DFT results

BeHgZn8Se6Te4 (space group C2) was studied in LDA, where its calculated VBM–CBM gap equals 0.76 eV.